When BAlP₂ in R3m, No. 160 is calculated with LAK (remark: doubtful), the calculated widest band gap in the vicinity of the Fermi level is 1.217 eV and the calculated ε(lowest unoccupied) − ε(highest occupied) is 1.217 eV.

When the point defect Oᵢ[0] in LaYNb₂O₈ in C2, No. 5 (24-atom supercell) is calculated with GGA-PBEsol, the calculated widest band gap in the vicinity of the Fermi level is 3.097 eV and the calculated ε(lowest unoccupied) − ε(highest occupied) is 3.097 eV.